Simulation summary

* tetragonal SrHfO3 (space group I4/mcm), O vacancy, site 4a at 0 0 0.25: r2SCAN with HSE06 band edges (remark: further charges may be stable; The perfect crystal gains by a distortion that a defect or a carrier set off in another calculation, so it is probably unstable at 0 K, and these numbers are for the undistorted form) zero-phonon line (ZPL) for hole capture at q = +1 3.47 eV, lattice reorganization energy λ (h⁺ capture, initial q = +1) 1.06 eV, avg. phonon energy (h⁺ capture at q = +1) 49 meV, lower limit of the Huang-Rhys parameter for hole capture at q = +1 21.7, classical barrier for nonradiative hole capture in charge state +1 1.37 eV, Eem (radiative h⁺ capture, initial charge +1) 2.41 eV